Simulation summary

Calculations on ZrO₂ with the monoclinic P21/c structure and dual cation substitution by Y (6.25%) and W (3.12%) (stress-free, one quasi-random Zr29Y2WO64 cell) with DFT (PBEsol) (remark: not checked against measurements) yield an ε_∞ (mean) of 5.32.

Calculations on Gd,F-codoped t-HfO₂ (P42/nmc) with 12.5% Gd on the cation sublattice and 6.25% F on the anion sublattice (stress-free, one quasi-random Hf28Gd4O60F4 cell) with r2SCAN meta-GGA (remark: not checked against measurements; the tetragonal cell is distorted, and is tetragonal only on average) yield an ε_∞ (mean) of 4.53.

Calculations on HfO₂ with the monoclinic P21/c structure and dual cation substitution by Sr (3.12%) and Ta (6.25%) (stress-free, one quasi-random Hf29Ta2SrO64 cell) with DFT-LDA (remark: not checked against measurements) yield an ε_∞ (mean) of 5.04.

With r²SCAN+rVV10, we obtain for polar o-HfO₂ co-doped on the cation sublattice with Mg (6.25%) and Mo (6.25%) (stress-free, one quasi-random Hf28Mg2Mo2O64 cell) (remark: not checked against measurements) an ε_∞ (mean) of 4.93.

With DFT (PBEsol), we obtain for Ti-doped polar orthorhombic Hf₀.₂₅Zr₀.₇₅O₂ (Pca2₁) with Ti on 6.25% of cation sites (stress-free, one quasi-random Zr23Hf7Ti2O64 cell) (remark: not checked against measurements) an ε_∞ (mean) of 5.56.

Calculations on Ba/Ta co-doped tetragonal Hf₀.₅Zr₀.₅O₂ (P42/nmc) with 3.12% Ba and 6.25% Ta on the cation sites (stress-free, one quasi-random Zr15Hf14Ta2BaO64 cell) with DFT-LDA (remark: not checked against measurements; the tetragonal cell is distorted, and is tetragonal only on average) yield an ε_∞ (mean) of 5.43.

With DFT-LDA, we obtain for t-HfO₂ (space group P42/nmc) with 3.12% Ca on cation sites, 1.56% compensating V_O and 1.56% uncompensated V_O, each per O site (stress-free, one quasi-random Hf31CaO62 cell) (remark: not checked against measurements; the tetragonal cell is distorted, and is tetragonal only on average) an ε_∞ (mean) of 5.30.

With r²SCAN+rVV10, we obtain for ZrO₂ with the monoclinic P21/c structure and dual cation substitution by Ge (3.12%) and Ce (3.12%) (stress-free, one quasi-random Zr30GeCeO64 cell) (remark: not checked against measurements) an ε_∞ (mean) of 4.91.

With HSE06 hybrid DFT, we obtain for vacancy-compensated Li-doped Hf₀.₅Zr₀.₅O₂ (monoclinic, P21/c) with 6.25% Li on cation sites and 4.69% vacancies on O sites (stress-free, one quasi-random Hf15Zr15Li2O61 cell) (remark: not checked against measurements) an ε_∞ (mean) of 4.22.

Calculations on vacancy-compensated Ca-doped Hf₀.₇₅Zr₀.₂₅O₂ (monoclinic, P21/c) with 3.12% Ca on cation sites and 1.56% vacancies on O sites (stress-free, one quasi-random Hf23Zr8CaO63 cell) with HSE06 hybrid DFT (remark: not checked against measurements) yield an ε_∞ (mean) of 4.27.

With DFT (PBEsol), we obtain for polar orthorhombic (Pca21) ZrO2 with Ca on 6.25% of the cation sites and compensating vacancies on 3.12% of the O sites ((001) film at +2% biaxial strain, one quasi-random Zr30Ca2O62 cell) (remark: not checked against measurements; the polar phase is strongly distorted) an ε_∞ (mean) of 5.36.

Calculations on P42/nmc-phase HfO₂ whose cation sites are 6.25% Mg and whose O sites are 3.12% vacant, the vacancies compensating the dopant (clamped to the polar phase's (111) plane at -2% biaxial strain, in its own lowest orientation, one quasi-random Hf30Mg2O62 cell) with r2SCAN meta-GGA (remark: not checked against measurements; the tetragonal cell is distorted, and is tetragonal only on average) yield an ε_∞ (mean) of 4.46.

With r²SCAN+rVV10, we obtain for vacancy-compensated Eu-doped ZrO₂ (monoclinic, P21/c) with 6.25% Eu on cation sites and 1.56% vacancies on O sites (stress-free, one quasi-random Zr30Eu2O63 cell) (remark: not checked against measurements) an ε_∞ (mean) of 4.80.

Calculations on polar o-Hf₀.₅Zr₀.₅O₂ co-doped on the cation sublattice with Sc (12.5%) and Mo (6.25%) (stress-free, one quasi-random Hf13Zr13Sc4Mo2O64 cell) with DFT (PBEsol) (remark: not checked against measurements) yield an ε_∞ (mean) of 5.56.

Calculations on Sr/Nb co-doped tetragonal ZrO₂ (P42/nmc) with 3.12% Sr and 6.25% Nb on the cation sites (stress-free, one quasi-random Zr29Nb2SrO64 cell) with HSE06 hybrid DFT (remark: not checked against measurements; the tetragonal cell is distorted, and is tetragonal only on average) yield an ε_∞ (mean) of 4.74.

With r²SCAN+rVV10, we obtain for Al,H-codoped t-ZrO₂ (P42/nmc) with 6.25% Al on the cation sublattice and 3.12% H on the anion sublattice (stress-free, one quasi-random Zr30Al2O62H2 cell) (remark: not checked against measurements) an ε_∞ (mean) of 5.01.

With r²SCAN+rVV10, we obtain for Hf₀.₅Zr₀.₅O₂ (polar orthorhombic, No. 29) doped with La on 6.25% of cation sites and Cl on 3.12% of anion sites (stress-free, one quasi-random Hf15Zr15La2O62Cl2 cell) (remark: not checked against measurements) an ε_∞ (mean) of 4.93.

Calculations on P21/c Hf₀.₂₅Zr₀.₇₅O₂ with 3.12% of the cations replaced by Si (stress-free, one quasi-random Zr24Hf7SiO64 cell) with DFT-LDA (remark: not checked against measurements) yield an ε_∞ (mean) of 5.16.

Calculations on Hf₀.₅Zr₀.₅O₂ (polar orthorhombic, No. 29) doped with Ta on 12.5% of cation sites and N on 6.25% of anion sites (stress-free, one quasi-random Hf14Zr14Ta4O60N4 cell) with DFT (PBEsol) (remark: not checked against measurements) yield an ε_∞ (mean) of 5.72.

Calculations on vacancy-compensated Ho-doped Pca2₁ Hf₀.₅Zr₀.₅O₂, Ho on 18.8% of cation sites and vacancies on 4.69% of O sites (stress-free, one quasi-random Hf13Zr13Ho6O61 cell) with DFT (PBEsol) (remark: not checked against measurements; the polar phase is strongly distorted; a more distorted form of the stress-free polar phase is lower) yield an ε_∞ (mean) of 5.09.

Calculations on vacancy-compensated Mg-doped Hf₀.₂₅Zr₀.₇₅O₂ (monoclinic, P21/c) with 3.12% Mg on cation sites and 1.56% vacancies on O sites (stress-free, one quasi-random Zr24Hf7MgO63 cell) with HSE06 hybrid DFT (remark: not checked against measurements) yield an ε_∞ (mean) of 4.39.

Calculations on Al/V co-doped tetragonal ZrO₂ (P42/nmc) with 3.12% Al and 3.12% V on the cation sites (stress-free, one quasi-random Zr30AlVO64 cell) with HSE06 hybrid DFT (remark: not checked against measurements) yield an ε_∞ (mean) of 4.72.

Calculations on P42/nmc-phase Hf₀.₂₅Zr₀.₇₅O₂ whose cation sites are 12.5% La and whose O sites are 3.12% vacant, the vacancies compensating the dopant (stress-free, one quasi-random Zr21Hf7La4O62 cell) with HSE06 hybrid DFT (remark: not checked against measurements; the tetragonal cell is distorted, and is tetragonal only on average) yield an ε_∞ (mean) of 4.56.

With DFT (PBEsol), we obtain for Y/P co-doped tetragonal HfO₂ (P42/nmc) with 6.25% Y and 6.25% P on the cation sites (stress-free, one quasi-random Hf28Y2P2O64 cell) (remark: not checked against measurements; the tetragonal cell is distorted, and is tetragonal only on average) an ε_∞ (mean) of 4.95.

With HSE06 hybrid DFT, we obtain for Pca2_1 ZrO₂:(La,Sc) with 3.12% La and 3.12% Sc on the cation sublattice and 1.56% charge-compensating V_O on the O sublattice (stress-free, one quasi-random Zr30LaScO63 cell) (remark: not checked against measurements) an ε_∞ (mean) of 4.64.

Calculations on polar Pca21 ZrO₂ containing 12.5 Al atoms per 100 cation sites and 3.12 compensating vacancies per 100 O sites (dopants successively filling adjacent cation sheets normal to [001]) (stress-free, Zr28Al4O62 cell) with HSE06 hybrid DFT (remark: not checked against measurements; the polar phase is strongly distorted) yield an ε_∞ (mean) of 4.44.

With DFT (PBEsol), we obtain for HfO₂ with the monoclinic P21/c structure and dual cation substitution by Ba (3.12%) and Ta (6.25%) (stress-free, one quasi-random Hf29Ta2BaO64 cell) (remark: not checked against measurements) an ε_∞ (mean) of 5.04.

Calculations on scandium and fluorine co-doped monoclinic Hf₀.₅Zr₀.₅O₂ (P21/c) with cation-site and anion-site dopant fractions of 3.12% and 1.56% respectively (stress-free, one quasi-random Zr16Hf15ScO63F cell) with DFT (PBEsol) (remark: not checked against measurements) yield an ε_∞ (mean) of 5.09.

Calculations on polar o-HfO₂ co-doped on the cation sublattice with Sr (3.12%) and Nb (6.25%) (stress-free, one quasi-random Hf29Nb2SrO64 cell) with DFT (PBEsol) (remark: not checked against measurements) yield an ε_∞ (mean) of 5.24.

With DFT (PBEsol), we obtain for polar o-HfO₂ co-doped on the cation sublattice with La (3.12%) and P (3.12%) (stress-free, one quasi-random Hf30LaPO64 cell) (remark: not checked against measurements) an ε_∞ (mean) of 5.06.

Calculations on HfO₂ with the monoclinic P21/c structure and dual cation substitution by Al (9.38%) and V (9.38%) (stress-free, one quasi-random Hf26Al3V3O64 cell) with r2SCAN meta-GGA (remark: not checked against measurements) yield an ε_∞ (mean) of 4.74.

Calculations on polar o-HfO₂ co-doped on the cation sublattice with Al (6.25%) and W (3.12%) (stress-free, one quasi-random Hf29Al2WO64 cell) with r2SCAN meta-GGA (remark: not checked against measurements) yield an ε_∞ (mean) of 4.70.